Computed values

Within DFT-r2SCAN, HoMgGe (space group P-62m) is found to have a shear modulus of 51 GPa and a Young's modulus of 125 GPa.
NaGe$_3$P$_3$ (space group Pmc2$_1$) was studied in DFT-r2SCAN, where its formation energy equals -0.22 eV/atom.
Within r²SCAN+rVV10, the (10-14) surface of La2InTe (space group R-3m) is found to have a work function of 2.68 eV.
PrGeSi (space group Imma) was studied in DFT-r2SCAN (remark: 4f levels left out), where its computed band gap equals 0.00 eV.
Ti5Te4 (space group I4/m) was studied in DFT-r2SCAN, where its computed band gap equals 0.00 eV.
BaSrBiSbO$_6$ (space group R3) was studied in DFT-HSE06, where its computed band gap equals 3.10 eV.
Within DFT-r2SCAN, BaMn2Sn2 (space group I4/mmm) is found to have a formation energy of -0.44 eV/atom.
BiSc6Te3 (space group P21/m) was studied in DFT-r2SCAN, where its computed band gap equals 0.00 eV.
Interstitial Si in Y3IrO (space group Cmcm) was studied in DFT-r2SCAN (remark: with the framework broken), where its binding energy of one added Si atom equals -0.52 eV.
Within r²SCAN+U, scaled to measurement, zinc-blende ZnSe is found to have an energy of Mn²⁺'s emission from r2SCAN+U of 2.25 eV.
Within DFT-r2SCAN, CaY$_2$S$_4$ (space group Pnma) is found to have a shear modulus of 29 GPa and a Young's modulus of 74 GPa.
Within r²SCAN+U, NaNi$_2$O$_4$ (space group P2/m) is found to have a computed band gap of 0.30 eV.
CdInPSe (space group R3m) was studied in DFT-r2SCAN, where its formation energy equals -0.55 eV/atom.
TlAsO$_3$ (space group R$\bar{3}$) was studied in derived from a search for surface states (r²SCAN), where its share of the crystal's semilocal gap that the face keeps equals 100 %.
Within DFT-r2SCAN, the (110) surface of Pt7Cd (space group Fm-3m) is found to have a work function of 5.02 eV.
Within the study of a defect (r²SCAN, against HSE06's band edges), Na on the Cd site (Na$_{Cd}$) in CuCd$_2$GaTe$_4$ (space group I$\bar{4}$2m) is found to have a defect's formation energy in mid-gap, under the growth that favours it of 0.43 eV.